DFT results

| crystal | space group | system | experiment | functional | remark | result |
|---|---|---|---|---|---|---|
| BaSrHfZrO6 | F-43m | - | - | DFT-r2SCAN | doubtful | hole effective mass mh* harmonically averaged over directions 1.294 mₑ |
| In3PAs2 | Imm2 | - | - | r2SCAN+rVV10 | - | hole effective mass mh* harmonically averaged over directions 0.076 mₑ; GH 30.33 GPa; E_Hill 78.50 GPa; Poisson's ratio (Voigt–Reuss–Hill average) 0.294; Vickers hardness HV from an empirical formula 4.580 GPa |
| O3-sodium cobalt oxide | - | +3% uniaxial strain along [1-100], other dimensions held | - | TASK | doubtful: the result may have an error that comes from the set-up or the analysis | hole effective mass mh* harmonically averaged over directions 4.952 mₑ |
| ordered In0.5Ga0.5Te | - | isolated sheet | - | GLLB-SC | - | hole effective mass mh* harmonically averaged over directions 2.430 mₑ |
| In3Sc4YN8 | Pm | -1% biaxial strain in the (001) plane | - | revPBE | - | hole effective mass mh* harmonically averaged over directions 0.584 mₑ |
| TaLi2SbO6 | R3 | +2.4% biaxial strain in the (11-20) plane | - | DFT-PBEsol | doubtful | hole effective mass mh* harmonically averaged over directions 2.286 mₑ |
| AsNbO4 | Pna21 | +1.6% uniaxial strain along [001] | - | GLLB-SC | doubtful | hole effective mass mh* harmonically averaged over directions 4.496 mₑ |
| ZrSn2S6 | C2/m | -1.5% biaxial strain in the (001) plane | - | r2SCAN+D3(BJ) | doubtful | hole effective mass mh* harmonically averaged over directions 1.144 mₑ |
| Mg6Cd2S5Se3 | P3m1 | +1.5% biaxial strain in the (0001) plane | - | PBE+D3(BJ) | - | hole effective mass mh* harmonically averaged over directions 0.458 mₑ |
| rock salt sodium fluoride | Fm-3m | - | - | revPBE | doubtful | hole effective mass mh* harmonically averaged over directions 2.734 mₑ |
| ordered Na0.5Li0.5Se | P63/mmc | on the lattice of NaLiS2 | - | optB86b-vdW | - | hole effective mass mh* harmonically averaged over directions 0.579 mₑ |
| ScLaB2O6 | R-3 | -1.5% uniaxial strain along [11-20] | - | vdW-DF-C09 | doubtful | hole effective mass mh* harmonically averaged over directions 1.742 mₑ |
| gallium monophosphide | - | - | hole mass = 0.6 m_e (cubic) | DFT-PBEsol | - | hole effective mass mh* harmonically averaged over directions 0.207 mₑ |
| strontium orthovanadate | R-3m | -1.2% uniaxial strain along [0001] | - | vdW-DF | doubtful | hole effective mass mh* harmonically averaged over directions 2.232 mₑ |
| Sc3InAlN5 | Cm | +3.6% biaxial strain in the (100) plane | - | DFT-r2SCAN | - | hole effective mass mh* harmonically averaged over directions 0.588 mₑ; avg. in-plane stress (+ = tension) 13.59 GPa |
| NdLaK2O4 | I-4m2 | - | - | DFT-PBEsol | doubtful | hole effective mass mh* harmonically averaged over directions 5.521 mₑ |
| InYN2 | P-3m1 | - | - | PW91 | - | hole effective mass mh* harmonically averaged over directions 0.454 mₑ |
| AlGaIn2O6 | P-6m2 | - | - | RPBE | - | hole effective mass mh* harmonically averaged over directions 1.835 mₑ |
| BiNaO2 | C2/c | +1.5% uniaxial strain along [001] | - | DFT-PBE | - | hole effective mass mh* harmonically averaged over directions 0.672 mₑ; total energy per atom referenced to zero strain 1.236 meV atom⁻¹; applied uniaxial stress (σ > 0 for tension) 1.762 GPa |
| AlScBi2O6 | P4/mmm | - | - | DFT-PBE | doubtful | hole effective mass mh* harmonically averaged over directions 1.437 mₑ |
| hexagonal lithium zinc antimonide | - | at 6 GPa | - | PBE+D3 | - | hole effective mass mh* harmonically averaged over directions 0.175 mₑ |
| Mg3CdF8 | Cmmm | - | - | vdW-DF | doubtful | hole effective mass mh* harmonically averaged over directions 1.661 mₑ |
| GaSc3Y3N7 | R3m | - | - | DFT-PBEsol | doubtful: the gap is so narrow that the bands may be inverted | hole effective mass mh* harmonically averaged over directions 0.497 mₑ |
| MgZn2O3 | Imm2 | at 5 GPa | - | vdW-DF-cx | - | hole effective mass mh* harmonically averaged over directions 0.689 mₑ |
| MgHgS2 | R3m | - | - | DFT-PBEsol | - | hole effective mass mh* harmonically averaged over directions 0.265 mₑ; GH 16.52 GPa; E_Hill 45.30 GPa; elastic tensor component C11 88.96 GPa; elastic tensor component C12 49.70 GPa |
| Ga7AlP8 | P3m1 | - | - | revPBE | - | hole effective mass mh* harmonically averaged over directions 0.255 mₑ |
| ordered In0.25Ga0.75P | R3m | -1.2% uniaxial strain along [1-100] | - | DFT (LDA) | - | hole effective mass mh* harmonically averaged over directions 0.215 mₑ; total energy per atom referenced to zero strain 1.180 meV atom⁻¹; applied uniaxial stress (σ > 0 for tension) -1.511 GPa |
| TlScS2 | P63/mmc | +2.4% biaxial strain in the (10-10) plane | - | TPSS | - | hole effective mass mh* harmonically averaged over directions 0.358 mₑ; total energy per atom referenced to zero strain 8.149 meV atom⁻¹; avg. in-plane stress (+ = tension) 2.454 GPa |
| Cd4SSe2Te | P3m1 | - | - | DFT-r2SCAN | - | hole effective mass mh* harmonically averaged over directions 0.291 mₑ |
| NbTaLi2O6 | R3 | +1.5% shear strain between [1-100] and [11-20] | - | DFT-PBEsol | - | hole effective mass mh* harmonically averaged over directions 2.012 mₑ; total energy per atom referenced to zero strain 0.572 meV atom⁻¹; τ_shear 1.215 GPa |
| ScInAlN3 | P3m1 | -2.25% biaxial strain in the (10-10) plane | - | DFT-PBE | - | hole effective mass mh* harmonically averaged over directions 0.679 mₑ |
| Mg4CaBaP4 | P2/m | +3% biaxial strain in the (100) plane, other dimensions held | - | DFT-PBEsol | - | hole effective mass mh* harmonically averaged over directions 0.323 mₑ; total energy per atom referenced to zero strain 17.24 meV atom⁻¹; avg. in-plane stress (+ = tension) 3.804 GPa |